r2SCAN+rVV10 run on V_O at the 180° (010) DW in polar o-phase HfO₂ (Pca2_1), with the tetragonal pattern reversed and the polar layers in register, which is locally Pbca, charge +1, defect at (0.25, 0.25, 0.25) of the non-polar parent's cell, 4-fold O site, one defect per 53 Å² of wall (remark: not checked against measurements; uncorrected for its images' field, which can attract the wall) finished: defect–wall interaction energy, with attraction counted as positive = -0.002 eV, absolute difference in defect energy between the two domains = 0.000 eV
r2SCAN on r2SCAN+rVV10 geometries run on aluminum replacing hafnium paired with a vacancy of oxygen at the 180-degree domain wall on (010) in polar orthorhombic (Pca21) Hf₀.₅Zr₀.₅O₂, with the tetragonal pattern kept and the polar layers in register, cations ordered in planes that alternate along c, charge +1, defect at (0, 0, 0) and (-0.25, -0.25, 0.25) of the non-polar parent's cell, 3-fold O site, one defect per 53 Å² of wall (remark: not checked against measurements; the wall slides freely from some places; uncorrected for its images' field, which can attract the wall) finished: defect–wall interaction energy, with attraction counted as positive = 1.083 eV
HSE06 on r2SCAN+rVV10 geometries run on Si in place of Al paired with C in place of N at the 180° domain wall on (21-30) in wurtzite AlN, an IDB* with a kink every 2½ cells, whose step moves those kinks, charge 0, defect at (0.333, 0.667, 0) and (-0.333, 0.333, 0) of the non-polar parent's cell, one defect per 82 Å² of wall (remark: not checked against measurements) finished: defect–wall interaction energy, with attraction counted as positive = 0.073 eV, absolute difference in defect energy between the two domains = 0.000 eV
r2SCAN+rVV10 run on Mg in place of Al paired with O in place of N at the 180° domain wall on (11-20) in wurtzite AlN, the armchair inversion boundary, charge 0, defect at (0.333, 0.667, 0) and (-0.333, 0.333, 0) of the non-polar parent's cell, one defect per 107 Å² of wall (remark: not checked against measurements) finished: defect–wall interaction energy, with attraction counted as positive = 0.098 eV, absolute difference in defect energy between the two domains = 0.000 eV
r2SCAN on r2SCAN+rVV10 geometries run on wurtzite AlN with Lu replacing Al at the 180° domain wall on (213̄0), an IDB* with a kink every 2½ cells, whose step moves those kinks, charge 0, one defect per 82 Å² of wall (remark: not checked against measurements) finished: defect–wall interaction energy, with attraction counted as positive = 0.041 eV, absolute difference in defect energy between the two domains = 0.000 eV
r2SCAN+rVV10 run on substitutional fluorine at the O site in the 180° polarization domain wall lying on (010) in Pca2_1 Hf₀.₅Zr₀.₅O₂, with the tetragonal pattern kept and the polar layers in register, cations ordered in planes that alternate along c, charge +1, defect at (0.25, 0.75, 0.25) of the non-polar parent's cell, 3-fold O site, one defect per 53 Å² of wall (remark: not checked against measurements; uncorrected for its images' field, which can attract the wall) finished: defect–wall interaction energy, with attraction counted as positive = 0.001 eV, absolute difference in defect energy between the two domains = 0.008 eV
r2SCAN+rVV10 run on substitutional hafnium at the Zr site in the 180° polarization domain wall lying on (110) in Pca2_1 Hf₀.₅Zr₀.₅O₂, with the tetragonal pattern reversed and the polar layers in register, cations ordered in planes that alternate along c, charge 0, defect at (0.5, 0, 0.5) of the non-polar parent's cell, one defect per 74 Å² of wall (remark: not checked against measurements) finished: defect–wall interaction energy, with attraction counted as positive = 0.007 eV, absolute difference in defect energy between the two domains = 0.000 eV
r2SCAN+rVV10 run on Y in place of Hf at the 180° domain wall on (110) in polar orthorhombic (Pca21) HfO2, with the tetragonal pattern reversed and the polar layers in register, charge -1, defect at (0, 0, 0) of the non-polar parent's cell, one defect per 73 Å² of wall (remark: not checked against measurements; uncorrected for its images' field, which can attract the wall) finished: defect–wall interaction energy, with attraction counted as positive = 0.049 eV, absolute difference in defect energy between the two domains = 0.001 eV
PBEsol on r2SCAN+rVV10 geometries run on substitutional barium at the Hf site in the 180° polarization domain wall lying on (010) in Pca2_1 Hf₀.₅Zr₀.₅O₂, with the tetragonal pattern reversed and the polar layers in register, which is locally Pbca, cations ordered in planes that alternate along c, charge -2, defect at (0, 0, 0) of the non-polar parent's cell, one defect per 53 Å² of wall (remark: not checked against measurements; uncorrected for its images' field, which can attract the wall) finished: defect–wall interaction energy, with attraction counted as positive = 0.158 eV, absolute difference in defect energy between the two domains = 0.000 eV
r2SCAN+rVV10 run on wurtzite ZnO with H replacing O at the 180° domain wall on (213̄0), an IDB* with a kink every 2½ cells, whose step moves those kinks, charge +1, one defect per 89 Å² of wall (remark: not checked against measurements; uncorrected for its images' field, which can attract the wall) finished: defect–wall interaction energy, with attraction counted as positive = 0.272 eV, absolute difference in defect energy between the two domains = 0.001 eV
HSE06 on r2SCAN+rVV10 geometries run on In substituting for Li at a (112̄0)-oriented 180° domain wall in R3c LiNbO₃, the Y wall, charge +2, defect at (0.25, 0.25, 0.25) of the non-polar parent's rhombohedral cell, one defect per 82 Å² of wall (remark: not checked against measurements; uncorrected for its images' field, which can attract the wall) finished: defect–wall interaction energy, with attraction counted as positive = 0.010 eV, absolute difference in defect energy between the two domains = 0.001 eV
PBEsol on r2SCAN+rVV10 geometries run on Sc in place of Al at the 180° domain wall on (11-20) in wurtzite AlN, the armchair inversion boundary, charge 0, one defect per 107 Å² of wall (remark: not checked against measurements) finished: defect–wall interaction energy, with attraction counted as positive = 0.065 eV, absolute difference in defect energy between the two domains = 0.000 eV
r2SCAN+rVV10 run on C in place of N at the 180° domain wall on (21-30) in wurtzite AlN, an IDB* with a kink every 2½ cells, whose step moves those kinks, at +4% biaxial strain across the polar axis, charge -1, one defect per 83 Å² of wall (remark: not checked against measurements; uncorrected for its images' field, which can attract the wall) finished: defect–wall interaction energy, with attraction counted as positive = 0.057 eV, absolute difference in defect energy between the two domains = 0.000 eV
HSE06 on r2SCAN+rVV10 geometries run on wurtzite AlN with Ta replacing Al at the 180° domain wall on (101̄0), the zigzag inversion boundary IDB*, charge +2, one defect per 185 Å² of wall (remark: not checked against measurements; uncorrected for its images' field, which can attract the wall) finished: defect–wall interaction energy, with attraction counted as positive = 0.114 eV, absolute difference in defect energy between the two domains = 0.000 eV
r2SCAN on r2SCAN+rVV10 geometries run on wurtzite AlN with Hf replacing Al at the 180° domain wall on (101̄0), the zigzag inversion boundary IDB*, at +2% biaxial strain across the polar axis, charge +1, one defect per 93 Å² of wall (remark: not checked against measurements; uncorrected for its images' field, which can attract the wall) finished: defect–wall interaction energy, with attraction counted as positive = 0.062 eV, absolute difference in defect energy between the two domains = 0.000 eV
HSE06 on r2SCAN+rVV10 geometries run on F in place of O at the 180° domain wall on (010) in polar orthorhombic (Pca21) HfO2, with the tetragonal pattern reversed and the polar layers in register, which is locally Pbca, charge +1, defect at (0.25, 0.25, 0.25) of the non-polar parent's cell, 4-fold O site, one defect per 53 Å² of wall (remark: not checked against measurements; uncorrected for its images' field, which can attract the wall) finished: defect–wall interaction energy, with attraction counted as positive = 0.000 eV, absolute difference in defect energy between the two domains = 0.001 eV
r2SCAN+rVV10 run on F substituting for O at a (112̄0)-oriented 180° domain wall in R3c LiNbO₃, the Y wall, charge +1, defect at (0.25, 0.625, 0.875) of the non-polar parent's rhombohedral cell, one defect per 82 Å² of wall (remark: not checked against measurements; uncorrected for its images' field, which can attract the wall) finished: defect–wall interaction energy, with attraction counted as positive = -0.024 eV, absolute difference in defect energy between the two domains = 0.019 eV
r2SCAN on r2SCAN+rVV10 geometries run on substitutional yttrium at the Hf site in the 180° polarization domain wall lying on (010) in Pca2_1 Hf₀.₅Zr₀.₅O₂, with the tetragonal pattern kept and the polar layers in register, cations ordered in planes that alternate along c, at +1% biaxial strain across the polar axis, charge -1, defect at (0, 0, 0) of the non-polar parent's cell, one defect per 53 Å² of wall (remark: not checked against measurements; uncorrected for its images' field, which can attract the wall) finished: defect–wall interaction energy, with attraction counted as positive = 0.002 eV, absolute difference in defect energy between the two domains = 0.001 eV
r2SCAN on r2SCAN+rVV10 geometries run on wurtzite GaN with Al replacing Ga at the 180° domain wall on (101̄0), the zigzag inversion boundary IDB*, charge 0, one defect per 99 Å² of wall (remark: not checked against measurements) finished: defect–wall interaction energy, with attraction counted as positive = 0.058 eV, absolute difference in defect energy between the two domains = 0.000 eV
r2SCAN+rVV10 run on wurtzite GaN with O replacing N at the 180° domain wall on (213̄0), an IDB* with a kink every 2½ cells, whose step moves those kinks, charge +1, one defect per 87 Å² of wall (remark: not checked against measurements; uncorrected for its images' field, which can attract the wall) finished: defect–wall interaction energy, with attraction counted as positive = 0.198 eV, absolute difference in defect energy between the two domains = 0.000 eV
r2SCAN+rVV10 run on Sr in place of Ba at the 180° domain wall on (100) in tetragonal BaTiO3, with a and b clamped to SrTiO3, charge 0, defect at (0, 0, 0) of the non-polar parent's cell, one defect per 65 Å² of wall (remark: not checked against measurements) finished: defect–wall interaction energy, with attraction counted as positive = 0.000 eV, absolute difference in defect energy between the two domains = 0.000 eV
LDA on r2SCAN+rVV10 geometries run on Ta in place of Hf at the 180° domain wall on (010) in polar orthorhombic (Pca21) Hf0.5Zr0.5O2, with the tetragonal pattern kept and the polar layers in register, cations ordered in planes that alternate along c, charge +1, defect at (0, 0, 0) of the non-polar parent's cell, one defect per 53 Å² of wall (remark: not checked against measurements; uncorrected for its images' field, which can attract the wall) finished: defect–wall interaction energy, with attraction counted as positive = 0.194 eV, absolute difference in defect energy between the two domains = 0.000 eV
PBEsol on r2SCAN+rVV10 geometries run on Al in place of Hf paired with a vacancy of O at the 180° domain wall on (010) in polar orthorhombic (Pca21) HfO2, with the tetragonal pattern kept and the polar layers in register, charge +1, defect at (0, 0, 0) and (-0.25, -0.25, -0.25) of the non-polar parent's cell, 3-fold O site, one defect per 53 Å² of wall (remark: not checked against measurements; the defect partly reverses its neighbours; the wall slides freely from some places; uncorrected for its images' field, which can attract the wall) finished: defect–wall interaction energy, with attraction counted as positive = 0.883 eV
HSE06 on r2SCAN+rVV10 geometries run on V in place of Nb at the 180° domain wall on (11-20) in R3c LiNbO3, the Y wall, charge 0, defect at (0.5, 0.5, 0.5) of the non-polar parent's rhombohedral cell, one defect per 82 Å² of wall (remark: not checked against measurements) finished: defect–wall interaction energy, with attraction counted as positive = 0.009 eV, absolute difference in defect energy between the two domains = 0.000 eV
r2SCAN on r2SCAN+rVV10 geometries run on gadolinium replacing hafnium paired with a vacancy of oxygen at the 180-degree domain wall on (010) in polar orthorhombic (Pca21) HfO₂, with the tetragonal pattern reversed and the polar layers in register, which is locally Pbca, charge +1, defect at (0, 0, 0) and (0.25, -0.25, 0.25) of the non-polar parent's cell, 3-fold O site, one defect per 53 Å² of wall (remark: not checked against measurements; uncorrected for its images' field, which can attract the wall) finished: defect–wall interaction energy, with attraction counted as positive = 0.043 eV, absolute difference in defect energy between the two domains = 0.000 eV
LDA on r2SCAN+rVV10 geometries run on wurtzite AlN with Cr replacing Al at the 180° domain wall on (112̄0), the armchair inversion boundary, charge 0, one defect per 107 Å² of wall (remark: not checked against measurements; one structure has almost no gap) finished: defect–wall interaction energy, with attraction counted as positive = 0.236 eV, absolute difference in defect energy between the two domains = 0.001 eV
r2SCAN+rVV10 run on yttrium replacing zirconium paired with a vacancy of oxygen at the 180-degree domain wall on (010) in polar orthorhombic (Pca21) ZrO₂, with the tetragonal pattern kept and the polar layers in register, charge +1, defect at (0, 0, 0) and (-0.25, -0.25, 0.25) of the non-polar parent's cell, 3-fold O site, one defect per 54 Å² of wall (remark: not checked against measurements; the wall slides freely from some places; uncorrected for its images' field, which can attract the wall) finished: defect–wall interaction energy, with attraction counted as positive = 1.080 eV
HSE06 on r2SCAN+rVV10 geometries run on H in place of O at the 180° domain wall on (010) in polar orthorhombic (Pca21) HfO2, with the tetragonal pattern reversed and the polar layers in register, which is locally Pbca, charge +1, defect at (0.25, 0.25, 0.25) of the non-polar parent's cell, 4-fold O site, one defect per 53 Å² of wall (remark: not checked against measurements; uncorrected for its images' field, which can attract the wall) finished: defect–wall interaction energy, with attraction counted as positive = -0.002 eV, absolute difference in defect energy between the two domains = 0.000 eV
LDA on r2SCAN+rVV10 geometries run on substitutional lanthanum at the Zr site in the 180° polarization domain wall lying on (010) in Pca2_1 ZrO₂, with the tetragonal pattern kept and the polar layers in register, charge -1, defect at (0, 0, 0) of the non-polar parent's cell, one defect per 54 Å² of wall (remark: not checked against measurements; the wall slides freely from some places; uncorrected for its images' field, which can attract the wall) finished: defect–wall interaction energy, with attraction counted as positive = 0.279 eV
r2SCAN on r2SCAN+rVV10 geometries run on Be in place of Hf at the 180° domain wall on (010) in polar orthorhombic (Pca21) Hf0.5Zr0.5O2, with the tetragonal pattern reversed and the polar layers in register, which is locally Pbca, cations ordered in planes that alternate along c, charge -2, defect at (0, 0, 0) of the non-polar parent's cell, one defect per 53 Å² of wall (remark: not checked against measurements; the two domains differ here, though by symmetry they shouldn't; uncorrected for its images' field, which can attract the wall) finished: defect–wall interaction energy, with attraction counted as positive = 0.011 eV, absolute difference in defect energy between the two domains = 0.020 eV
HSE06 on r2SCAN+rVV10 geometries run on Si in place of Al at the 180° domain wall on (10-10) in wurtzite AlN, the zigzag inversion boundary IDB*, at +4% biaxial strain across the polar axis, charge +1, one defect per 94 Å² of wall (remark: not checked against measurements; uncorrected for its images' field, which can attract the wall) finished: defect–wall interaction energy, with attraction counted as positive = 0.065 eV, absolute difference in defect energy between the two domains = 0.000 eV
r2SCAN+rVV10 run on Pb-site vacancy defect within a 180° ferroelectric domain wall lying in the (110) plane of tetragonal PbTiO₃, with a and b clamped to SrTiO3, charge -2, defect at (0, 0, 0) of the non-polar parent's cell, one defect per 91 Å² of wall (remark: not checked against measurements; uncorrected for its images' field, which can attract the wall) finished: defect–wall interaction energy, with attraction counted as positive = 0.108 eV, absolute difference in defect energy between the two domains = 0.000 eV